Crystal; Symmetry; Case; Functional; Remark; Result
tetragonal AuAg8; I4/mmm; (110) surface plane, d_slab = 18.2 Å; v2-sregTM; -; near-Fermi-level density of states (DOS, window half-width ≈ 0.2 eV) 0.262 states/eV per atom
monoclinic Mg2C3; C2/m; Pb dopant on a Mg site, 12.5% Pb-doped; PBEsol+D3(BJ); -; "calculated largest E_g near the Fermi energy 0.897 eV; calculated E_gap (HOMO-LUMO) 0.897 eV"
IrAuSn4; -; (101)-oriented film, ~11 Å thick ({111} of the parent cubic lattice), outermost Sn replaced by In; rMS-RPBEl; -; near-Fermi-level density of states (DOS, window half-width ≈ 0.2 eV) 0.495 states/eV per atom
triclinic Pb3CdSn2S6; P-1; neutral S monovacancy (next to 4 Pb and 2 Sn), 36-atom supercell, referenced to the pure elements; PET-OMAD-S (machine-learned potential); -; energy of formation 1.91 eV
InSb4Te7; P-3m1; neutral In-on-Sb antisite (site 1 of 2), 36-atom cell, from the pure elements; rev-vdW-DF2; -; energy of formation -0.42 eV
trigonal HfNbPtS6; P3m1; neutral S-on-Hf antisite defect, 36-atom supercell, referenced to the pure elements; DFT-LDA; doubtful: it includes the strain energy of another functional's geometry; energy of formation 6.15 eV
Heusler ScNi2Ga; -; -; HSE12; -; near-Fermi-level density of states (DOS, window half-width ≈ 0.4 eV) 0.408 states/eV per atom
rhombohedral TiVO3; R3c; Mg dopant on a vanadium site, 1 of 8 replaced; B3LYP; -; "calculated largest E_g near the Fermi energy 1.308 eV; calculated E_gap (HOMO-LUMO) 1.308 eV; net magnetic moment of the simulation cell (spin only) 3 μ_B; highest spin magnetic moment among all atomic sites 2.272 μ_B"
orthorhombic Y3AlC3; Pmma; O dopant on a C site (next to 1 Al), 1 of 12 replaced; DFT (PBEsol); -; energy of substitution -4.64 eV
rhombohedral ZrTeHI; R3m; -; HSE06+D3(BJ); -; calculated bandgap 1.85 eV
LiCd2La3Pd3; Amm2; -; PET-OMAD-S (machine-learned potential); -; volume 22.6 A^3/atom
hexagonal Hf2Zr3Sb3; P63/mcm; neutral H in an interstitial position, 32-atom supercell, referenced to the pure elements; optB88-vdW; doubtful: it includes the strain energy of another functional's geometry; energy of formation -0.96 eV
monoclinic Ta16AgAu; C2/m; -; PET-OMat-S (machine-learned potential); -; bulk modulus 185 GPa
DyFe4Cu3O12; Im-3; neutral Fe vacancy, 40-atom cell, from the pure elements; hybrid DFT (HSE06); doubtful: it includes the strain energy of another functional's geometry; energy of formation 3.49 eV
trigonal Co5Ag3; P3m1; Zn dopant on a Co site (site 5 of 5), 20% Zn-doped; rMS-RPBEl; -; "near-Fermi-level density of states (DOS, window half-width ≈ 0.4 eV) 0.726 states/eV per atom; DOS spin polarization near E_F -59.57 %; net magnetic moment of the simulation cell (spin only) 7.277 μ_B; highest spin magnetic moment among all atomic sites 1.908 μ_B"
cubic Hf2Ru6C; Fm-3m; -; MS1; -; near-Fermi-level density of states (DOS, window half-width ≈ 0.2 eV) 0.810 states/eV per atom
hexagonal ZrNbAlC; P63mc; Ge dopant on an Al site, 1 of 8 replaced; hybrid DFT (HSE06); doubtful: it includes the strain energy of another functional's geometry; energy of substitution -0.23 eV
tetragonal BaSrMnO4; I4mm; Pb dopant on a Sr site, 1 of 4 replaced; TASK; -; "net magnetic moment of the simulation cell (spin only) 0.000 μ_B; highest spin magnetic moment among all atomic sites 3.045 μ_B"
monoclinic BaSr2Mg; C2/m; neutral C in an interstitial position, calculated in a cell of 32 atoms; hybrid DFT (HSE06); -; near-Fermi-level density of states (DOS, window half-width ≈ 0.4 eV) 0.955 states/eV per atom
Rb2NaCrCl6; Fm-3m; Ti substituting for Cr, 1 in 4; DFT (r2SCAN); -; "calculated largest E_g near the Fermi energy 2.369 eV; calculated E_gap (HOMO-LUMO) 0.000 eV"
rhombohedral Ta5Ti3C8; R3m; Si dopant on a C site (site 8 of 8), 12.5% Si-doped; DFT (PBEsol); -; near-Fermi-level density of states (DOS, window half-width ≈ 0.4 eV) 0.363 states/eV per atom
tetragonal FePd4; I4/m; -; MEAM (force field); -; volume 14.4 A^3/atom
rhombohedral NaLi2MoO3F3; R3; -; CHGNet 0.3.0 (machine-learned potential); -; "elastic stiffness c44 16.46 GPa; ω_max(Γ) of the simulation cell 835.1 cm-1; formation energy referenced to the R3 phases of Na3MoO3F3 and Li3MoO3F3 -3.943 meV per atom; isotropic Poisson ratio (VRH) 0.296; longitudinal sound velocity v_l (polycrystalline) 4.379 km s⁻¹; v_t (polycrystal) 2.356 km s⁻¹"
Hg4STe3; P-4m2; Ag substituting for Hg (next to 4 Te), 1 in 16; Hartree-Fock; doubtful; net magnetic moment of the simulation cell (spin only) 1 μ_B
cubic WCr4Al; F-43m; -; DFT-LDA; -; near-Fermi-level density of states (DOS, window half-width ≈ 0.4 eV) 0.698 states/eV per atom
tetragonal SrCu4As2; P42/mnm; -; hybrid DFT (HSE06); -; near-Fermi-level density of states (DOS, window half-width ≈ 0.4 eV) 0.151 states/eV per atom
trigonal Sn2S3Te; P3m1; Al dopant on a Sn site (next to 3 S and 3 Te), 1 of 8 replaced; DFT-LDA; doubtful: it includes the strain energy of another functional's geometry; energy of substitution -1.52 eV
trigonal W2TiMoS8; P3m1; -; r2SCAN+rVV10+SOC; -; near-Fermi-level density of states (DOS, window half-width ≈ 0.4 eV) 0.139 states/eV per atom
rock-salt LaSb; Fm-3m; -; v2-sregTM; -; near-Fermi-level density of states (DOS, window half-width ≈ 0.4 eV) 0.156 states/eV per atom
tetragonal FeCo2Ni; P4/mmm; Cr dopant on a Fe site, 1 of 8 replaced; DFT (PBEsol); doubtful; energy of substitution 0.29 eV
tetragonal LiAg2PSe4; I-42m; -; M06-SX; -; calculated bandgap 2.06 eV
HfTi3CrC5; R3m; neutral C vacancy (site 5 of 5), 40-atom cell, from the pure elements; DFT (PBEsol); -; energy of formation -0.40 eV